| compound | symmetry | theory | remark | result |
|---|---|---|---|---|
| trigonal MoTiSiC₃ | P3m1 | PET-OMat-S (machine-learned potential) | without LO-TO splitting | top optical phonon 750 cm-1 |
| monoclinic Sr₂GeTe₄ | P2₁/m | r2SCAN+SOC | - | mean electron mass 0.48 m_e |